crystal & symmetry & system & functional & volume [Å³/atom] \\
\hline
CuPdNi2Al2 & Amm2 & - & PBEsol & 12.3 \\
trigonal Hg$_2$P$_2$Yb & P-3m1, trigonal & - & r2SCAN & 22.2 \\
trigonal CoF$_6$GaK & P312, trigonal & - & r2SCAN & 15.1 \\
cubic InPtTi$_6$ & Pm-3, cubic & - & optB88-vdW & 16.8 \\
SrIrIn2 & Cmcm & - & r2SCAN & 24.3 \\
orthorhombic Co$_2$CrMnZr$_2$ & Cmcm, orthorhombic & +3% biaxial strain in the (100) plane & SevenNet-l3i5 (machine-learned potential) & 14.8 \\
orthorhombic F$_5$MnNaRb & Pmmm, orthorhombic & - & r2SCAN & 16.6 \\
tetragonal In$_3$Os & P4$_2$/mnm, tetragonal & - & r2SCAN & 22.8 \\